Computed values

Formula; Case; Method; Remark; X-ray absorption onset E_onset at the O K edge (0.25 Mb criterion) [eV]; Normalized first moment of the O K-edge XAS spectrum over 528–548 eV [eV]; X-ray absorption peak energy E_p (O K edge, 1st of 4 peaks) [eV]; O K-edge XAS peak position (peak 2 of 4) [eV]; O K-edge XANES peak position (peak 3 of 4) [eV]; Photon energy of the 4th of 4 absorption maxima at the oxygen K edge [eV]
a-InGaZnO4; "O atom (neighbours Ga at 1.84 Å (which has 4 O), Ga at 1.84 Å (4 O), Zn at 2.03 Å (4 O); 3.77 Å from the defect) at an O vacancy (charge 0; the missing O was bonded to 1 In and 2 Ga; nearest metals Ga at 1.9 Å, In at 2.2 Å, Ga at 3.0 Å, In at 3.0 Å and Zn at 3.5 Å), smeared by 1 eV, energy axis anchored to the peak position measured for ZnO"; LAK with a full core hole on r²SCAN geometries; "such values missed their lab check; a learned potential made the glass; includes a lasting rearrangement of the glass"; 532.68; 538.65; 535.0; 537.1; 540.9; 544.9